At the G0W0 with spin-orbit coupling level, CuPt-ordered InGaP2 (space group R3m) shows a calculated band gap of 1.61 eV. Measurements on InGaP2 (R3m) find a band gap of 1.85 eV (CuPt-ordered, 298 K, ordered alloy, smallest gap observed). At the r²SCAN level, α'-Sr2SiO4(001) surface (space group Pnma) shows a surface energy σ of 0.84 J/m2. At the r2SCAN+U level, V6SnO12 (space group I4/m) shows a mean atomic volume of 11.3 A^3/atom. According to r²SCAN, Pd6FeTa (space group P4/mmm) has a magnetization M of 0.00 μB/atom. According to r²SCAN, cubic Laves phase Ir2La has a magnetization M of 0.00 μB/atom. According to the RPA on formation and cohesion (on r2SCAN's orbitals), hexagonal PdTe has a RPA atomization energy per atom of 3.24 eV atom⁻¹ and a formation energy E_f at the RPA level of -0.34 eV atom⁻¹. Experimentally, it has a cohesive energy of 626 kJ/mol (heats of formation) and a formation enthalpy of -37.7 kJ/mol (kotulskite, 298.15 K). At the r²SCAN level, Al3AuTa2 (space group P63/mmc) shows a calculated band gap of 0.00 eV. At the r2SCAN+U level, Cu2NiSiO5 (space group C2/c) shows a ρ of 4.77 g cm⁻³ and an energy relative to competing phases of 180 meV per atom.